Br2La2Sn (space group P-3m1) by vdW-DF-C09 → lowest optical phonon at the zone centre (negative if imaginary) 72.61 cm⁻¹
In3Ti5 (space group Cmmm) by PET-OMat-S (machine-learned potential) → lowest optical phonon at the zone centre (negative if imaginary) 84.03 cm⁻¹